Calculated properties

one carbon atom introduced into the amorphous Ru37Ta37N26 structure (in one cell, at the most stable site, with nearby atoms Ru 2.08, Ta 2.08, Ru 2.10, Ru 2.11, Ta 2.24, Ta 2.28 Å away) was studied in DFT (r2SCAN) (remark: a learned potential made the glass), where its ν_min of the three C modes (host fixed) equals 487 cm^-1, its second-highest of the three vibrational frequencies of C in the frozen host equals 595 cm^-1 and its wavenumber of the highest of three localised carbon modes in a rigid host equals 658 cm^-1.